DFT results

* Hf adatom on Pt(111): r²SCAN+rVV10 (remark: the program warned about an electronic state) shortest distance to an Pt atom at the most stable adsorption site 2.44 Å, adatom z coordinate at its ground-state site, with the clean surface's topmost atom at z = 0 1.80 Å, Bader charge at the most stable site 1.63 e, absolute value of the Hirshfeld-projected spin moment on the adatom, most stable site 0.00 μ_B, hcp−fcc hollow-site energy difference -0.061 eV
* amorphous multicomponent oxide with In, Ga and Zn cations in a mole ratio of 1:3:2, O atom (neighbours Ga at 1.88 Å (which has 5 O), Zn at 1.99 Å (4 O), Ga at 2.09 Å (4 O), In at 2.24 Å (6 O); 3.84 Å from the defect) at interstitial H (charge -1; as H on metal; nearest metals Ga at 1.8 Å, In at 1.9 Å, Ga at 3.1 Å, Ga at 3.3 Å and Ga at 3.3 Å): DFT (r2SCAN) (remark: such values missed their lab check; a learned potential made the glass; usually not the lowest form at this charge; includes a lasting rearrangement of the glass) ¹⁷O quadrupole coupling C_Q (eQV_zz/h) 2.87 MHz, asymmetry η$_{Q}$ of the quadrupole coupling tensor 0.59
* wz-GaN:Ca,Ge with 4.17% Ca and 4.17% Ge as percentages of all cation sites, zero stress, one Ga$_{44}$Ca$_{2}$Ge$_{2}$N$_{48}$ special quasirandom structure (SQS), single-domain: hybrid DFT (HSE06) (remark: not checked against measurements) e$_{33}$ 0.80 C/m2, e$_{31}$ -0.41 C/m2, e$_{15}$ -0.30 C/m2, effective e$_{31}$ of a clamped film -0.63 C/m2
* polar tetragonal (P4mm) BaTiO$_{3}$(001) slab between the (001) faces of two short-circuited iron electrodes, 16 cation planes thick, ending in TiO2 below and BaO above, bcc Fe strained to fit the film, abrupt single-domain model, polarized away from the top interface: r²SCAN+rVV10 (remark: the same calculation in HSE06 missed its lab check; carriers spilled into the film in r2SCAN+rVV10, so barriers and fields reflect a pinned band edge, not the interface) Φ$_{n}$ (P pointing away from the interface) -0.14 eV, electron Schottky barrier height with polarization pointing toward the interface -0.12 eV, hole barrier height for polarization directed away from the interface 2.36 eV, depth of the valence-band maximum below the electrode Fermi level (P toward the interface) 2.34 eV